Computed values

The point defect Mn_In in cubic In2O3 (charge +1, spin 3/2, on the In site with 6 O at a mean 2.18 Å, about S6 symmetry, nucleus: In with 6 O at 2.11 to 2.22 Å, 3.82 Å from the atom with the most spin, mean of 6 alike) was studied in r2SCAN on HSE06 geometries, where its quadrupolar coupling constant C_Q of ¹¹⁵In equals -131 MHz and its Voronoi spin population of the atom equals 0.001 electrons.
I2/NbSi2(10-12) (Si-terminated) was studied in optB88-vdW//rev-vdW-DF2 (remark: the same calculation in rev-vdW-DF2 missed its lab check; some starts fell apart, so it may be short-lived), where its adsorption energy (negative values indicate binding) equals -0.76 eV and its energy of formation from HI(g) and H2(g) equals -0.81 eV.
gaseous Ta(O)H(OiPr)2 (name: hydridodiisopropoxooxotantalum) was studied in binary-encounter-Bethe (BEB) theory on Hartree-Fock orbitals with an ωB97M-V threshold (remark: not checked against measurements; Hartree-Fock's electronic state may differ from DFT's), where its total electron-impact ionization cross section at 100 eV equals 23.4 Å², its total electron-impact ionization cross section at 200 eV equals 19.2 Å², its total electron-impact ionization cross section at 500 eV equals 11.6 Å² and its total electron-impact ionization cross section at 1000 eV equals 7.09 Å².
rutile TiO2 with 4 Ga for Ti and 4 Sb for Ti in 8 formula units (lowest arrangement found, stress-free, space group P-421m, the ideal rutile cell's axes a ≤ b) was studied in PBEsol on r2SCAN+rVV10 geometries (remark: not checked against measurements), where its mean Born dynamical charge of oxygen in the a direction equals -2.04 e, its average Born effective charge of O along the b axis equals -2.04 e and its average Born effective charge of O along the c axis equals -2.18 e.
Al substituting for Ru at the (110) antiphase boundary in RuAl intermetallic (Pm-3m) (with a shift of 1/2[1-11], after sliding sideways from the ideal structure) was studied in r2SCAN (remark: not checked against measurements; the reference site may not be converged), where its ΔE_seg (site adjacent to the fault plane, nearest position, negative = segregation favored) equals 0.073 eV and its segregation energy at the lowest-energy site near the fault (negative = bound) equals -0.014 eV.
H interstitial defect in amorphous InGaZnO4, cooling rate = 3 K/ps (mean over 4 sites with 1 In + 1 Ga around the site, Fermi level at the conduction band minimum, against ½H2) was studied in HSE06 (remark: a learned potential made the glass; not checked against measurements), where its energy of formation at charge -1, taking only the hydride form for charge -1 equals 1.04 eV.
Within r2SCAN, an O atom (bonded to 1 Ga and 3 Zn; 3.96 Å from the defect) at an O vacancy (charge 0; the missing O was bonded to 1 In, 1 Ga and 1 Zn; nearest metals Ga at 1.7 Å, In at 1.8 Å, Zn at 2.5 Å, Zn at 3.3 Å and Zn at 3.5 Å) in amorphous In-Ga-Zn oxide (In:Ga:Zn = 1:3:6) (remark: not checked against measurements; a learned potential made the glass; with the core hole its sign may differ) is found to have an initial-state ΔBE(O 1s) vs. the O mean in the defect-free film of 0.56 eV and an initial-state O 1s core-level shift (CLS) from the same atom's binding energy in the pristine structure of 0.19 eV.
Within rev-vdW-DF2, the elementary step Al(N(CH3)2)(Cp)* → Al(Cp)* + N(CH3)2* on the Al/Co termination of CoAl(110) (remark: this method missed its lab check) is found to have a forward barrier E_a,fwd, referenced to the adsorbed reactant of 1.17 eV.